Computed values

antiperovskite Ba3SnO (space group Pm-3m); HSE06+SOC; intrinsic charge-carrier density (ni, 300 K) 4e+18 cm⁻³; intrinsic charge-carrier density (ni, 600 K) 1.7e+19 cm⁻³; intrinsic charge-carrier density (ni, 900 K) 3.9e+19 cm⁻³
CaHgSn (space group P63mc, no. 186); HSE06+SOC; intrinsic charge-carrier density (ni, 300 K) 1.7e+20 cm⁻³; intrinsic charge-carrier density (ni, 600 K) 2e+20 cm⁻³; intrinsic charge-carrier density (ni, 900 K) 2.5e+20 cm⁻³